Computed values

Compound & Method & Lowest optical phonon at the zone centre (negative if imaginary) [cm⁻¹] \\
\hline
L12 Ag₃In & r²SCAN & 89.33 \\